Calculated properties

Formula	Symmetry	System	Theory	Remark	CBM effective mass [m0]
CdCs2GeO4	I-4	-	HSE06	-	0.37
ScRb2SbTe4	P2/m	-	LDA	-	0.19
Bi4Se4I3Cl	Pm	-	PBEsol	-	0.30
K4ICl3	Pm-3m	-	PBEsol	-	0.41
BaI4	P-1	-	PBEsol	doubtful	1.28
CaSn2Br6	C2/m	sheet, 2 layers	LDA	-	0.44
Sn2Ge2SeS5	P2_1	-	r2SCAN+rVV10	-	1.00
GaIn7Se5S3	Pm	two-dimensional crystal, 1 layer	HISS	-	0.22
W2S3Te	P2/m	two-dimensional crystal, 1 layer	LDA	-	0.45
Al2ZnSe2S2	P-42m	-	PBEsol	-	0.27
HgTeCl	P-1	-	rVV10	-	0.15
La2PbI2	P-3m1	sheet, 2 layers	r2SCAN+D3(BJ)	-	0.30
AuLaSrSTe2	Cmcm	-	PBEsol+D3(BJ)	-	0.21
AlInS2	Ima2	-	mBEEF	-	0.38
MoWS3Se	C2/m	-	r2SCAN+rVV10	doubtful	0.57
Sn3S4Se2	R3	sheet, 3 layers	LDA	-	0.46
MoSeTe	Pnnm	-	OFR2	-	0.51
MgAsP	Pna21	-	vdW-DF-cx	-	0.48
SnZrBr6	C2/m	sheet, 2 layers	rVV10	doubtful	0.92
LaH2I	R-3m	two-dimensional crystal, 1 layer	HSE06+D3	-	1.03
In4Se3S	-	two-dimensional crystal	rSCAN	-	0.21
Li4Ge2S5O	Cm	-	HSE06	-	0.41
Al2InScN4	C2/m	-	HISS	-	0.54
Bi2MgSr2	Cmc2_1	-	PBEsol	-	0.05
ZnAu2GeS4	Pmn2_1	-	r²SCAN	-	0.42
NiMg4O5	C2/m	-	r²SCAN	doubtful	3.12
Be2LiNaAs2	P-3m1	-	PBEsol	-	0.37
Mg8S6TeSe	I-42m	-	WC	-	0.26
Al4GaP2As3	R3m	-	rMGGAC	-	0.35
Rb2NaLiTe2	P-4m2	-	r²SCAN	-	0.25
Pb6Se5Te	P-3m1	-	r²SCAN	doubtful	0.16
CdPb2S2Se	P1	-	optB88-vdW	-	0.26